Calculated properties

* aqueous-phase Si–N bond breaking by HF in silicon nitride modeled by the Si(NH2)(OH)2-N(SiH3)2 cluster, 3 further explicit waters, etchant at 1 mol/L, associative path: PBE0-D3(BJ)/SMD//B3LYP-D4 (remark: this method missed its lab check; probably overstates the barrier, as another protonated group would leave first; a lower path may exist; ωB97M-V's Si-N barriers are far below those from measured etch rates) largest free energy barrier at 25 °C measured from the reactants or any preceding minimum 68.4 kJ/mol, lg(k/s⁻¹) per bond from Eyring theory at 25 °C and c(etchant) = 1 mol/L 0.8